Calculated properties

SrBeAsH in P3m1, (11-20) surface, 4.0 Å film
functional: DFT (r2SCAN)
surface energy: 0.78 J m-2

W2Mo3S5Se5 in Cm, 2D sheet, 1 layer
functional: HSE06+D3(BJ)
computed direct band gap: 2.034 eV